DFT results

post-reaction complex of the ligand exchange TaCl5 + Ga(CH3)3 → Ta(CH3)Cl4 + Ga(CH3)2Cl in the gas phase, spin multiplicity 1 by ωB97X-D3(BJ) -> entropy at 298 K and 1 bar relative to the separated reactants -170.8 J/(mol K), Cl-Ga distance (additional bond between the two reactants) 2.37 Å, Cl-Ga Mayer bond order (additional bond between the two reactants) 0.49, total Hirshfeld charge on the first reactant's atoms -0.02 e
a Ge dangling bond (backed by two Ge and one O) near the interface of Al2O3 on Ge(001), 0.3 Å into the Ge from interface 2, the lower (001) face of Ge against Al2O3, total charge 0, reaction: Ge-H → H in one of that atom's back bonds by HISS + transition-state theory with a kT/h prefactor (remark: one path at one site in one model; the bonds that change differ from those named; the products have a lower arrangement; not checked against measurements) -> log10 of the zero-point-corrected reverse rate per second (at 125 °C) 7.5, log10 of the zero-point-corrected reverse rate per second (at 400 °C) 9.9
an extra Ru atom in amorphous TiSi2O6, charge +2, mean over cells by r2SCAN (remark: a learned potential made the glass) -> Bader charge of Ru (at the transition state of migration) 1.21 e, net spin moment (at the transition state of migration) 1 μB, distance from Ru to its nearest atom (at the transition state of migration) 2.00 Å, strain energy of the glass (at the transition state of migration) 2.42 eV
an adlayer of CH3CH(CH2)CH3 on Al/Cu-terminated θ-CuAl2(101), 1.41 nm² cell by rev-vdW-DF2 (remark: not checked against measurements; the surface itself rearranges) -> mean formation energy per adsorbate (5.0 per nm², against CH4(g) and H2(g)) 2.28 eV, mean formation energy per adsorbate (5.7 per nm², against CH4(g) and H2(g)) 2.64 eV